Computed values

P at the Σ11 (113)[1-10] symmetric tilt grain boundary in fcc Ir (most stable interstitial site, one solute atom per 0.86 nm²) was studied in DFT (r2SCAN) (remark: this method missed its lab check), where its segregation energy relative to a substitutional site in bulk Ir (negative = favorable segregation) equals -0.41 eV.